Computed values

Q: What does DFT-LDA give for the polar Pca2₁ phase of HfO2 with 6.25 cat.% Y and compensating vacancies on 1.56% of O sites ((111) film, 0% biaxial strain, one Hf30Y2O63 SQS, lowest-barrier unconstrained switching path found, 32 f.u.) (remark: not checked against measurements)?
A: The polarisation switching barrier is 49.1 meV per formula unit.